| Formula | Space group | Case | Functional | Remark | Result |
|---|---|---|---|---|---|
| GdNi5 | P6/mmm | -1.5% uniaxial strain along [11-20] | DFT-PBEsol | - | density of states N(E) averaged over approximately E_F ± 0.2 eV 1.102 states/eV per atom; electron spin polarization in an energy window around E_F -12.59 %; highest spin magnetic moment among all atomic sites 6.865 Bohr magnetons; E_strain 1.797 meV atom⁻¹; uniaxial stress (+ tensile, − compressive) -2.948 GPa |
| ZnHgSTe | No. 160 | - | DFT-PBEsol | - | density of states N(E) averaged over approximately E_F ± 0.2 eV 0.062 states/eV per atom |
| V-Mn-Sn compound V3Mn3Sn2 | No. 38 | +1.6% biaxial strain in the (001) plane | DFT (LDA) | doubtful | density of states N(E) averaged over approximately E_F ± 0.2 eV 0.934 states/eV per atom; electron spin polarization in an energy window around E_F 23.77 %; highest spin magnetic moment among all atomic sites 1.893 Bohr magnetons |
| InBAsP | No. 25 | - | DFT-PBE | - | density of states N(E) averaged over approximately E_F ± 0.2 eV 0.258 states/eV per atom; Hill-averaged shear modulus G_H 43.86 GPa; polycrystalline Young's modulus (Hill) 111.2 GPa |
| lanthanum antimonide La2Sb | No. 139 | - | BLYP | - | density of states N(E) averaged over approximately E_F ± 0.2 eV 1.420 states/eV per atom |
| iron tantalum sulfide FeTaS4 | No. 187 | +1.5% biaxial strain in the (0001) plane | rev-vdW-DF2 | - | density of states N(E) averaged over approximately E_F ± 0.2 eV 0.674 states/eV per atom; electron spin polarization in an energy window around E_F -16.35 %; highest spin magnetic moment among all atomic sites 1.509 Bohr magnetons; E_strain 4.939 meV atom⁻¹; ⟨σ_∥⟩ (tension positive) 3.019 GPa |
| cobalt palladium silicide CoPd3Si4 | No. 6 | on the lattice of CoNi3Si4 | DFT-PBE | - | density of states N(E) averaged over approximately E_F ± 0.2 eV 0.234 states/eV per atom |
| Ni-Pt compound Ni3Pt | No. 225 | - | DFT-PBEsol | - | density of states N(E) averaged over approximately E_F ± 0.2 eV 1.809 states/eV per atom; mean Fermi speed 2.160 10⁵ m/s; electron spin polarization in an energy window around E_F -44.34 %; highest spin magnetic moment among all atomic sites 0.583 Bohr magnetons |